Calculated properties

CuLiO2 (10-14) [R-3m] was studied in r2SCAN+U+rVV10, where its E_surf equals 1.14 J m⁻².
Within r²SCAN, Ga31AuAs8P24 (13-41) [R3m] is found to have an E_surf of 1.08 J m⁻².
Within r²SCAN, the (02-21) surface of Ta7O13N3 [R3m] (remark: may be polar) is found to have an E_surf of 1.04 J m⁻².
Ni2B (101) [Cmce] (no spin) was studied in r²SCAN, where its E_surf equals 2.47 J m⁻².
Within r²SCAN, the (110) surface of ScRu2Al [Fm-3m] is found to have an E_surf of 2.03 J m⁻².
Within r2SCAN+rVV10, Be2Sr4Sb2S3 (0001) [P-3m1] is found to have an E_surf of 0.46 J m⁻².
AlRu11CrGe11 (2-1-11) [P3] was studied in r²SCAN, where its E_surf equals 1.93 J m⁻².
Within r²SCAN, PbO (0001) [R-3] is found to have an E_surf of 0.18 J m⁻².
Ta2RuO6 (111) [P4_2/mnm] was studied in r²SCAN (remark: may be polar), where its E_surf equals 1.71 J m⁻².
Tm2Te3 (013) [Fddd] was studied in r²SCAN, where its E_surf equals 0.41 J m⁻².
MoNb2O8 (01-1) [P1] was studied in r²SCAN (remark: perhaps lowered by a distortion), where its E_surf equals 0.82 J m⁻².
Within r²SCAN, ordered Ge0.125Si0.875 (311) [P-43m] is found to have an E_surf of 1.45 J m⁻².
Fe4B (201) [P-42_1c] was studied in r²SCAN, where its E_surf equals 2.30 J m⁻².
ordered Hf2IrPdSnSb0.5As0.5 (11-23) [R3m] was studied in r²SCAN (remark: may be polar), where its E_surf equals 1.85 J m⁻².
Tc3W2 (001) [P4_2/mnm] was studied in r²SCAN, where its E_surf equals 3.08 J m⁻².
Within r2SCAN+rVV10, NiAs-type BiPt (20-21) [P6_3/mmc] is found to have an E_surf of 1.02 J m⁻².
SrBaC3 (11-1) [Cm] was studied in r2SCAN+rVV10, where its E_surf equals 0.68 J m⁻².
Within r2SCAN+rVV10, the (100) surface of Li2CuI3 [Cmc21] is found to have an E_surf of 0.22 J m⁻².
Within r²SCAN, brown phase CuNd2BaO5 (100) is found to have an E_surf of 1.31 J m⁻².
Within r²SCAN, the (110) surface of Mg2MnO4 [P4122] is found to have an E_surf of 1.21 J m⁻².
Within r2SCAN+rVV10, Na3SeS2 (10-11) [P321] is found to have an E_surf of 0.43 J m⁻².
Within r²SCAN, Co3Sc2Si5 (010) [C2/c] is found to have an E_surf of 1.67 J m⁻².
B4AsP3 (001) [I-42m] was studied in r²SCAN (remark: may be polar), where its E_surf equals 2.31 J m⁻².
SnMgLi2Se4 (211) [I-42m] was studied in r2SCAN+rVV10, where its E_surf equals 0.66 J m⁻².
Os4Ta3Li (01-18) [R-3m] was studied in r²SCAN, where its E_surf equals 3.10 J m⁻².
Within r²SCAN, Nb3Hf5Sc2C10 (301) [C2/m] is found to have an E_surf of 1.69 J m⁻².
Within r²SCAN, ordered Zn2Ga0.5Al2.5S6 (001) [P1] is found to have an E_surf of 0.51 J m⁻².
Within r²SCAN, the (110) surface of Sr3SiO [Pnma] is found to have an E_surf of 0.82 J m⁻².
Within r²SCAN, Au2Cu6Pd4Y (011) [Immm] is found to have an E_surf of 1.52 J m⁻².
BeTa4Si3As4 (20-1) [Pm] was studied in r²SCAN, where its E_surf equals 1.72 J m⁻².
Within GGA-PBEsol, ordered Cd1.5Zn0.5Nb2O7 (010) [C2] (remark: may be polar) is found to have an E_surf of 1.05 J m⁻².
Within r²SCAN, RuZrTe (111) [Pnma] is found to have an E_surf of 1.11 J m⁻².